Computed values

Ac4B4Br5 (C2/m) / r2SCAN+rVV10 / average Bader volume per Ac atom 26.4 Å3 / average Bader volume per B atom 13.6 Å3 / average Bader volume per Br atom 34.9 Å3
LiAg2NpS4 (P2/m) / DFT (r2SCAN) / average QTAIM charge of Li 0.90 e / average QTAIM charge of Ag 0.53 e / average QTAIM charge of Np 2.00 e / average QTAIM charge of S -0.99 e
C10H6O4 (P21/c) / r2SCAN+rVV10 / electron effective mass along a direction 6° from [100] 1.3 m₀ / electron effective mass along a direction 6° from the reciprocal axis c* 5.2 m₀
Cu2GaAl2 (Pmmn) / DFT (r2SCAN) / average imaginary part of the interband relative permittivity (800–2500 nm) 29
AgRuO4F (C2/m) / DFT (r2SCAN) / electron mass parallel to the b-axis 2.2 m₀ / electron effective mass along a direction 18° from the reciprocal axis c* 3.4 m₀ / electron effective mass along a direction 18° from [100] 8.8 m₀
Cr2FeZnN (P4/mmm) / DFT (r2SCAN) / N_3d(EF) of Cr in states/(eV·Cr atom) 0.48 / N_3d(EF) of Fe in states/(eV·Fe atom) 1.26 / N_3d(EF) of Zn in states/(eV·Zn atom) 0.012 / N_2p(EF) of N in states/(eV·N atom) 0.042
La5Mg2 (C2/m) / DFT (r2SCAN) / elastic stiffness C46 0.5 GPa
In2TiTa2Se6 (C2/m) / r2SCAN+rVV10 / N_5s(EF) of In in states/(eV·In atom) 0.070 / N_5p(EF) of In in states/(eV·In atom) 0.25 / N_3d(EF) of Ti in states/(eV·Ti atom) 1.11 / N_5d(EF) of Ta in states/(eV·Ta atom) 0.56 / N_4p(EF) of Se in states/(eV·Se atom) 0.083
Zr2Pd9In (P4/mmm) / DFT (r2SCAN) / reflectivity for light of wavelength 450 nm 65 % / reflectivity for light of wavelength 550 nm 63 % / reflectivity for light of wavelength 633 nm 60 % / reflectivity for light of wavelength 650 nm 60 %
C7H8ClCuN3O2 (P-1) / r2SCAN+rVV10 shifted to the HSE06 gap / zero-frequency electronic refractive index 1.79 / high-frequency dielectric constant 3.20 / RI at 589 nm 1.83 / optical birefringence (λ → ∞) 0.389 / birefringence (λ = 589 nm) 0.439 / Abbe number 23
Na2Ga3Sb3 (Pnma) / r2SCAN+rVV10 / rigidity modulus 24.2 GPa / Young modulus 59.7 GPa / ν 0.23 / ρ_calc 4.98 g/cc / incompressibility K 35.5 GPa / universal anisotropy index A^U 0.46
BaCaCu2Ga2 (P-3m1) / DFT (r2SCAN) / bulk modulus 49 GPa
Rb2Sc2ZrTe6 (C2/m) / r2SCAN+rVV10 / electric field gradient Vzz at Rb -3.98 ×10²¹ V/m² / EFG asymmetry parameter η at the Rb site 0.01 / magnitude of CQ(Rb) 12.9 MHz / maximum rubidium nuclear quadrupole resonance (NQR) frequency 6.43 MHz / electric field gradient Vzz at Sc -0.74 ×10²¹ V/m² / EFG asymmetry parameter η at the Sc site 0.10
Hf3RhSi3 (Cmcm) / DFT (r2SCAN) (remark: metallic, and in good metals electrons carry most of the heat) / B/G ratio 1.61 / longitudinal speed of sound 5.59 km/s / transverse wave speed cT 3.26 km/s / mean sound speed 3.61 km/s / θ_Debye 423 K / minimum lattice thermal conductivity 1.0 W/(m·K)
PdRhSe3 (R-3) / DFT (r2SCAN) / average Bader volume per Pd atom 16.5 Å3 / average Bader volume per Rh atom 15.8 Å3 / average Bader volume per Se atom 22.2 Å3
Ti3Fe2Al3 (P-62m) / DFT (r2SCAN) / dNN(Ti–Fe) 2.53 Å / dNN(Fe–Al) 2.65 Å